Zr4GeTe5 in C2/m
functional: r2SCAN+rVV10
ΔEf: -1.02 eV per atom

Ge3AsTe6 in P21/m, #11
functional: r2SCAN+D4
ΔEf: 0.04 eV per atom

potassium copper arsenide (KCu4As2) in R-3m, #166
functional: rev-vdW-DF2
ΔEf: -0.18 eV per atom

barium yttrium cobalt oxide (BaY2CoO5) in P21/c, #14
functional: r2SCAN+U
ΔEf: -3.15 eV per atom

Ca3Au intermetallic in Pnma, #62
functional: DFT (r2SCAN)
ΔEf: -0.50 eV per atom

lanthanum cobalt germanide (LaCoGe) in P4/nmm, #129, nonmagnetic calculation
functional: DFT (r2SCAN)
ΔEf: -0.54 eV per atom

scandium sulfide (Sc4S3) in I-43d, #220
functional: DFT (r2SCAN)
ΔEf: -1.63 eV per atom

AgLaOTe in P4/nmm, #129
functional: DFT (r2SCAN)
ΔEf: -2.11 eV per atom